1. Ga<sub>4</sub>AlAu<sub>3</sub>Sr<sub>2</sub> (P-4m2, no. 115): SevenNet-l3i5 (machine-learned potential) E<sub>f</sub> -0.6 eV per atom
2. AlNiLa (C2/m, no. 12): MACE-MPA-0 (machine-learned potential) E<sub>f</sub> -0.5 eV per atom
3. RhIrFe<sub>2</sub>Hf<sub>4</sub> (P4/mmm, no. 123): DFT-r2SCAN (remark: doubtful: it includes the strain energy of another functional's geometry) E<sub>f</sub> -0.6 eV per atom
4. AlCoMg<sub>2</sub> (P6<sub>3</sub>/mmc, no. 194): DFT-HSE06 E<sub>f</sub> 0.1 eV per atom
5. Lu<sub>6</sub>O<sub>3</sub>N<sub>2</sub> (C2/m, no. 12): DFT-HSE06 E<sub>f</sub> -2.2 eV per atom
6. InScO<sub>3</sub> (P6<sub>3</sub>/mmc, no. 194): DFT-r2SCAN E<sub>f</sub> -2.8 eV per atom
7. CuMn<sub>2</sub>C (R-3m, no. 166): mBEEF (remark: doubtful: it includes the strain energy of another functional's geometry) E<sub>f</sub> 0.1 eV per atom
8. Tl2ZnSnSe4 (I-42m): DFT-HSE06 E<sub>f</sub> -0.5 eV per atom
9. Ga<sub>2</sub>Hg<sub>2</sub>S<sub>3</sub>Se (R3m, no. 160): PET-OMAD-S (machine-learned potential) (remark: doubtful: it includes the strain energy of another functional's geometry) E<sub>f</sub> -0.2 eV per atom
10. In<sub>5</sub>Au<sub>3</sub>Co<sub>3</sub>Pd (P3m1, no. 156): DFT-PBEsol E<sub>f</sub> 0.0 eV per atom
11. MoTi<sub>2</sub>HfC<sub>2</sub>N<sub>2</sub> (P1, no. 1): DFT-PBEsol E<sub>f</sub> -1.1 eV per atom
12. AlRu<sub>4</sub>Nb<sub>2</sub>Ti (R-3m, no. 166): MS2 (remark: doubtful: it includes the strain energy of another functional's geometry) E<sub>f</sub> -0.6 eV per atom
13. AuNiIn2 (P3m1): DFT-PBEsol E<sub>f</sub> 0.1 eV per atom
14. Sn<sub>2</sub>TiY<sub>3</sub>N<sub>2</sub> (P3m1, no. 156): DFT-r2SCAN E<sub>f</sub> -1.2 eV per atom
15. CrHf<sub>4</sub>C<sub>2</sub>N<sub>3</sub> (I4mm, no. 107): OFR2 (remark: not the ground state; doubtful: the cell isn't fully relaxed) E<sub>f</sub> -1.3 eV per atom
16. InAlMn<sub>2</sub>N (P4/mmm, no. 123): DFT-PBEsol E<sub>f</sub> -0.1 eV per atom